Calculated properties

Within r2SCAN+rVV10, niobium cluster (n = 4) on a monolayer MoTe₂ support (lowest-energy flat-lying configuration) is found to have a shortest Nb-Nb distance within the cluster of 2.26 Å, a shortest distance to a surface Te atom of 2.71 Å, a net Bader charge on the cluster of 1.09 e, a net Hirshfeld spin moment on the cluster of 0.9 μB and an adhesion energy against the free cluster frozen in this shape (positive if bound) of 3.68 eV.
Within r2SCAN+rVV10, niobium cluster (n = 5) on a monolayer MoSe₂ support (energetically preferred 3D or upright adsorption geometry) is found to have a shortest Nb-Nb distance within the cluster of 2.33 Å, a shortest distance to a surface Se atom of 2.47 Å, a net Bader charge on the cluster of 1.80 e, a net Hirshfeld spin moment on the cluster of 0.3 μB and an adhesion energy against the free cluster frozen in this shape (positive if bound) of 4.70 eV.